Calculations on BiSbTeSe₂ (space group R3m, No. 160) with DFT-r2SCAN yield a magnetization M of 0.00 Bohr magnetons per atom. With DFT-r2SCAN, we obtain for CaPdIn4 (space group Cmcm) a current spin polarization (I_maj − I_min)/(I_maj + I_min) of 0.00 %, a lowest Drude plasma frequency in any crystal direction of 4.43 eV, a highest Drude plasma frequency along any direction of 6.03 eV, a product of bulk resistivity and electron mean free path of 16.7 10⁻¹⁶ Ω m², a resistivity times electron mean free path along the axis where the product is smallest of 13.2 10⁻¹⁶ Ω m² and a ρ0λ along the worst transport axis of 21.2 10⁻¹⁶ Ω m². With DFT-r2SCAN, we obtain for the (201) surface of Ti2Si (space group I4/mcm) a surface energy γ of 2.49 J/m². Calculations on YNiF₅ (space group C2/c, No. 15) with DFT-HSE06 yield a cutoff MFP giving half of the total lattice thermal conductivity at room temperature by the BTE with the HSE06 hybrid functional of 21.2 nm and a relative contribution of four-phonon processes to the scattering of heat-carrying modes at room temperature, from the Boltzmann transport equation with HSE06 of 15.8 %. With r²SCAN+DMFT at 600 K with a fixed double counting, paramagnetic, from the conductivity under 0.5 eV, we obtain for VCo (space group Pm3̄m, No. 221) (double counting: fixed, kelvin: 600, wavelength: 248) a plasma energy from the DMFT conductivity integrated up to 0.5 eV of 5.51 eV. With TASK, we obtain for SrAg₂O₂ (space group I4₁/amd, No. 141) a computed direct–fundamental bandgap difference (TASK) of 0.00 eV. With r²SCAN, from the Fermi surface, we obtain for Y₄Ir₃Ge (space group Pmm2, No. 25) a ⟨ħω_p⟩ of 2.53 eV. With DFT-r2SCAN, we obtain for the (20-1) surface of Sc8Se3S4 (space group C2/m) a surface energy γ of 0.63 J/m². With r²SCAN, intrinsic part, bands filled at 300 K, we obtain for MgHf₃N (space group Cmcm, No. 63) an unconventional spin Hall conductivity (r²SCAN, spin polarisation along the spin flow) of 130 ħ/e S/cm and a spin Hall conductivity σSH from the r2SCAN meta-GGA of -204 ħ/e S/cm. Calculations on Zr₃Se (space group P4₂/n, No. 86) with r²SCAN+D4 yield a magnetization M of 0.00 Bohr magnetons per atom. Calculations on Sr₃Ga₄O₉ (space group P1̄, No. 2) with Boltzmann equation in r²SCAN yield a wave-like tunneling fraction of the lattice thermal conductivity at room temperature from the Boltzmann transport equation with r2SCAN of 21.33 %, a highest-to-lowest directional ratio of lattice thermal conductivity κl at room temperature obtained by solving the BTE with r2SCAN force constants of 1.40, a lowest directional κL at room temperature (r2SCAN, phonon BTE) of 1.75 W m⁻¹ K⁻¹, a ⟨Γ/ω⟩ (phonon BTE, r2SCAN, 300 K) of 2.65 % and an isotropic average of the lattice thermal conductivity tensor at room temperature (Boltzmann transport, r2SCAN meta-GGA) of 2.12 W m⁻¹ K⁻¹. With BSE on r²SCAN, we obtain for hexagonal yttrium indium oxide (space group P6₃cm, No. 185) an O K-edge XLD of 1.58 Mb and a BSE core-exciton binding energy of the first O K-edge peak of 0.1 eV. Calculations on CuCdVO₄ (space group Cmcm, No. 63) with r²SCAN+U yield an enthalpy of formation of -1.74 eV per atom. With DFT-r2SCAN, we obtain for NaCl-type yttrium arsenide a λ⟨ω²⟩ (r2SCAN, with any SOC correction) of 41 meV² and an electron-phonon-coupling-weighted log-average phonon energy of 19.3 meV. Calculations on BeCdSn2P4 (space group I-4) with strained cells' levels (r²SCAN, without spin-orbit coupling) yield a hole deformation potential of 2.0 eV. With r²SCAN+rVV10, we obtain for the (103) surface of In₄As₃Te (space group I4̄2m, No. 121) a surface energy γ of 0.57 J/m².